Calculated properties

1. LaCu<sub>2</sub>GaSi (space group P4/nmm): r²SCAN first-neighbor distance r(Cu–Si) 2.39 Å, first-neighbor distance r(Cu–Ga) 2.51 Å, first-neighbor distance r(La–Si) 3.18 Å
2. PtAg<sub>5</sub> (space group P-62m): r²SCAN nearest-neighbour Ag–Ag distance 2.82 Å, first-neighbor distance r(Pt–Ag) 2.87 Å
3. YbIrIn<sub>5</sub> (space group P4/mmm): r²SCAN first-neighbor distance r(Ir–In) 2.76 Å, nearest-neighbour In–In distance 2.98 Å, first-neighbor distance r(Yb–In) 3.22 Å
4. MgPt2Ag (space group I4/mmm): r²SCAN first-neighbor distance r(Mg–Pt) 2.81 Å, first-neighbor distance r(Pt–Ag) 2.81 Å
5. Tl2UGeS4 (space group P2/m): r2SCAN+rVV10 first-neighbor distance r(U–S) 2.66 Å, first-neighbor distance r(Ge–S) 2.71 Å, first-neighbor distance r(Tl–S) 3.18 Å
6. VWB2 (space group Pmc21): r²SCAN nearest-neighbour B–B distance 1.83 Å, first-neighbor distance r(V–B) 2.25 Å, first-neighbor distance r(W–B) 2.28 Å
7. VW<sub>4</sub>Cr (space group P4/mmm): r²SCAN first-neighbor distance r(W–Cr) 2.64 Å, first-neighbor distance r(V–W) 2.67 Å
8. LaFeTh2N5 (space group I4/mcm): r²SCAN first-neighbor distance r(Fe–N) 1.84 Å, first-neighbor distance r(Th–N) 2.37 Å, first-neighbor distance r(La–N) 2.82 Å
9. Pd<sub>6</sub>PtSn<sub>12</sub> (space group R-3): r²SCAN first-neighbor distance r(Pd–Sn) 2.68 Å, first-neighbor distance r(Pt–Sn) 2.68 Å
10. CoIrAl2 (space group Fm-3m): r²SCAN first-neighbor distance r(Co–Al) 2.54 Å, first-neighbor distance r(Ir–Al) 2.54 Å
11. Ca<sub>2</sub>PtGa<sub>2</sub> (space group C2/m): r²SCAN first-neighbor distance r(Pt–Ga) 2.53 Å, first-neighbor distance r(Ca–Pt) 3.06 Å, first-neighbor distance r(Ca–Ga) 3.10 Å
12. K2SrPuF8 (space group I-4m2): r²SCAN first-neighbor distance r(Pu–F) 2.28 Å, first-neighbor distance r(Sr–F) 2.52 Å, first-neighbor distance r(K–F) 2.63 Å